formula & space group & system & functional & remark & result \\
\hline
Na3Ba3PBi2 & P-62m & (10-10) surface, 21.7 Å film & r2SCAN meta-GGA & - & conduction band minimum below the vacuum level 2.32 eV \\
RuTlOCl$_{4}$ & - & selenium-on-chlorine substitution in a sheet, site fraction 1/16 & r2SCAN meta-GGA & doubtful & E$_{vac}$ − E$_{F}$ 6.71 eV \\